Computed values

1. non-crystalline InGaZnO4 formed by cooling at 3 kelvin per picosecond, O atom (bonded to 1 In, 2 Ga and 1 Zn; 2.74 Å from the defect) at an O vacancy (charge 0; the missing O was bonded to 1 In, 1 Ga and 2 Zn; nearest metals Ga at 1.6 Å, Zn at 1.9 Å, Zn at 2.5 Å, In at 2.5 Å and Ga at 3.5 Å): LAK on r2SCAN geometries (remark: such values missed their lab check; a learned potential made the glass) C_Q(¹⁷O) -3.44 MHz
2. Mo(NMe2)4 adsorbed on amorphous SiO2 with 4.1 F per nm², coverage 0.69 per nm², intact: r2SCAN+rVV10 (remark: one small patch, and a learned potential made the glass; the surface is metastable, as it has a lower form; at best metastable, as a reacted form is lower in r2SCAN+rVV10) shortest bond from adsorbate Mo to surface F 2.31 Å, shortest bond from adsorbate N to surface Si 1.96 Å, largest-magnitude change in Mo-N bond length on adsorption (signed) 0.232 Å, largest-magnitude change in C-N bond length on adsorption (signed) 0.029 Å